When electrons in TbO(OH) (space group P21/m) is calculated with DFT-HSE06, the thermopower S with 1e+18 carriers/cm³ at 600 K is -483 μV/K, the thermopower S with 1e+19 carriers/cm³ at 600 K is -288 μV/K and the thermopower S with 1e+20 carriers/cm³ at 600 K is -117 μV/K. When Ag2SnTeSe2 (space group #36) is calculated with r2SCAN+rVV10, the vibrational free energy at 50 K is 18 meV/atom, the vibrational free energy at 100 K is 9 meV/atom, the vibrational free energy at 200 K is -24 meV/atom, the vibrational free energy at 298 K is -68 meV/atom, the vibrational free energy at 600 K is -247 meV/atom and the vibrational free energy at 1000 K is -544 meV/atom. When Sr2FeF6 (space group P21/c) (at 300 K) is calculated with r2SCAN+U, the 50% quantile of the κL-weighted phonon frequency distribution for a 100 nm grain size is 51 cm⁻¹ and the 90% quantile of the κL-weighted phonon frequency distribution for a 100 nm grain size is 182 cm⁻¹. When AgCrZrS4 (space group #10) (temperature: 300 K) is calculated with DFT-r2SCAN, the κL is 1.3 W/(m·K), the isotopically pure lattice thermal conductivity is 1.3 W/(m·K), the κph with boundary scattering for 100 nm grains is 1.2 W/(m·K), the lattice contribution to the thermal diffusivity is 0.70 mm²/s, the isochoric volumetric heat capacity is 1.84 MJ/(m³ K) and the anharmonic phonon line width in % of frequency (heat-capacity-weighted average) is 5.1.